P-4m2 phase of GaAlAs2 with tellurium substituted for 3.12% of its arsenic atoms (6.8×10²⁰ dopants per cm³), ordered alloy, periodic array of neutral dopants, at the undoped r2SCAN lattice, no spin-orbit coupling by r2SCAN (remark: not checked against measurements; the sampled k-points may miss some valleys) -> Fermi level above the conduction band edge (undoped host with as many electrons in jellium) 0.434 eV
Zn-site-doped ZnSe (F-43m) with 6.9×10²⁰ Al atoms per cm³ (3.12% of that sublattice), periodic array of neutral dopants, at the undoped r2SCAN lattice, no spin-orbit coupling by r2SCAN (remark: not checked against measurements) -> Fermi level above the conduction band edge (undoped host with as many electrons in rigid bands) 1.164 eV, density of states at the Fermi level (undoped host with as many electrons in rigid bands) 1.9e+21 per eV per cm³
rutile GeO2 (P42/mnm) with F/(F+O) = 1.04% (7.5×10²⁰ cm⁻³), periodic array of neutral dopants, at the undoped r2SCAN lattice, no spin-orbit coupling by r2SCAN (remark: not checked against measurements) -> Fermi level above the conduction band edge 0.888 eV
crystalline InGaZnO4 (R3m) containing 4.9×10²⁰ cm⁻³ of substitutional Ge on 4% of the Zn positions, crystal with Ga and Zn in separate layers, periodic array of neutral dopants, at the undoped r2SCAN lattice, no spin-orbit coupling by LAK on r²SCAN geometries (remark: not checked against measurements) -> Fermi level above the conduction band edge (undoped host with as many electrons in rigid bands) 1.107 eV, density of states at the Fermi level (undoped host with as many electrons in rigid bands) 1.7e+21 per eV per cm³
Zn2SnO4 (P4122) with 6.25% of the Zn sites occupied by Ga (1.5×10²¹ cm⁻³), periodic array of neutral dopants, site beside 6 O, at the undoped r2SCAN lattice, site symmetry 2, no spin-orbit coupling by TASK on r²SCAN geometries (remark: not checked against measurements; another form is close in energy, and other methods may prefer it) -> Fermi level above the conduction band edge 1.294 eV
Pmc2₁ MgZnO2 with an Nb-for-Mg substitution level of 3.12% (6.6×10²⁰ cm⁻³), ordered alloy, periodic array of neutral dopants, at the undoped r2SCAN lattice, no spin-orbit coupling by r2SCAN (remark: not checked against measurements) -> Fermi level above the conduction band edge 0.745 eV
3C-SiC (F-43m) containing 1.5×10²¹ cm⁻³ of substitutional O_C (3.12% of the C sublattice), periodic array of neutral dopants, at the undoped r2SCAN lattice, site symmetry 3m, no spin-orbit coupling by LAK on r²SCAN geometries (remark: not checked against measurements; another form is close in energy, and other methods may prefer it) -> Fermi level above the conduction band edge (undoped host with as many electrons in rigid bands) 0.940 eV, density of states at the Fermi level (undoped host with as many electrons in rigid bands) 5.6e+21 per eV per cm³
Zn2SnO4 (P4122) with Ga on 3.12% of the Zn sites (7.7×10²⁰ cm⁻³), periodic array of neutral dopants, site beside 6 O, at the undoped r2SCAN lattice, site symmetry 2, no spin-orbit coupling by LAK on r²SCAN geometries (remark: not checked against measurements; another form is close in energy, and other methods may prefer it) -> Fermi level above the conduction band edge 0.946 eV
P-4m2 InAlP2 doped with 1.4×10²¹ cm⁻³ Si (12.5% of the In sites), ordered alloy, periodic array of neutral dopants, at the undoped r2SCAN lattice, no spin-orbit coupling by HSE06 on r²SCAN geometries (remark: not checked against measurements; the sampled k-points may miss some valleys) -> Fermi level above the conduction band edge (undoped host with as many electrons in jellium) 0.437 eV
3C-SiC (F-43m) with Se on 3.12% of the Si sites (1.5×10²¹ cm⁻³), periodic array of neutral dopants, at the undoped r2SCAN lattice, site symmetry -43m, no spin-orbit coupling by r2SCAN (remark: not checked against measurements; another form is close in energy, and other methods may prefer it) -> Fermi level above the conduction band edge (undoped host with as many electrons in rigid bands) 0.960 eV, density of states at the Fermi level (undoped host with as many electrons in rigid bands) 5.6e+21 per eV per cm³